DFT results

RPBE on r²SCAN geometries predicts that In on Ru's site in RuSi (space group Pm-3m) (rich limits set by the pure elements or spontaneous vacancies, ignoring other compounds) (remark: not checked against measurements; may not be converged with the cell's size) has a solution energy of In under Ru-rich conditions, relative to bulk In of 4.48 eV and a solution energy of In under Si-rich conditions, relative to bulk In of 4.01 eV.
DD-RSH-CAM gives interstitial Pd in zinc-blende ZnS (space group F-43m) (remark: a lower state may be missing; less sure for a partly filled d or f shell; this method missed its lab check) a charge-state transition level (+/2+) referenced to the VBM of 0.32 eV, a charge-state transition level (+/2+) under the CBM of 3.77 eV, a charge-state transition level (0/+) referenced to the VBM of 1.51 eV and a donor ionization energy (0/+) of 2.59 eV.